DFT results

formula	symmetry	theory	theoretical energy gap [eV]
Ca3Ta3VN8	R-3m	HSE06	0.00
Ni4GaAl3	R3	r²SCAN	0.00